{"compound": "tetragonal ZnAlBO4", "space_group": "I-4", "system": "+1.6% (001) biaxial strain", "method": "DFT (r2SCAN)", "theoretical smallest direct gap [eV]": 4.938}
{"compound": "tetragonal NaAg4Cl5", "space_group": "I4/mmm", "method": "HISS+SOC", "theoretical smallest direct gap [eV]": 4.642, "hole mass (harmonic mean over directions) [m_e]": 0.776, "shear modulus (Hill average) [GPa]": 11.02, "Young's modulus (Hill average) [GPa]": 30.35, "elastic constant C11 [GPa]": 54.82, "elastic constant C12 [GPa]": 36.31}
{"compound": "orthorhombic caesium calcium iodide (CsCaI3)", "space_group": "Cmcm", "method": "hybrid DFT (HSE06)", "theoretical smallest direct gap [eV]": 4.686, "hole mass (harmonic mean over directions) [m_e]": 0.997, "shear modulus (Hill average) [GPa]": 6.67, "Young's modulus (Hill average) [GPa]": 17.14, "Poisson's ratio (Hill average)": 0.284, "longitudinal speed of sound in a polycrystal [km/s]": 2.342}
{"compound": "cubic magnesium orthogermanate (Mg2GeO4)", "space_group": "Fd-3m", "system": "-1.5% axial strain in the [001] direction", "method": "QSGW", "theoretical smallest direct gap [eV]": 7.502, "measured": "Mg2GeO4 (spinel, Fd-3m): optical gap 5.1 eV (film, spectroscopic ellipsometry)"}
{"compound": "trigonal Sn3Pt2S8Se2", "space_group": "P3m1", "system": "uniaxial [11-20] strain of -1.5%, laterally clamped", "method": "rVV10", "remark": "doubtful: the gap is so narrow that the bands may be crossed or inverted", "theoretical smallest direct gap [eV]": 1.184}
{"compound": "Cd3Zn2S4Te", "space_group": "R3m", "method": "r2SCAN+rVV10", "theoretical smallest direct gap [eV]": 0.673}
{"compound": "Li2HfBr6", "space_group": "P-31m", "method": "MGGAC", "theoretical smallest direct gap [eV]": 4.128}
{"compound": "orthorhombic BaMg2O3", "space_group": "Immm", "system": "pressure: 8 GPa", "method": "QSGW", "theoretical smallest direct gap [eV]": 6.777}